MgCuGe (P4/nmm, No. 129), wavelength: 300, thickness: 10
functional: DFT-PBEsol
reflectance difference between polarizations at 300 nm: 4 points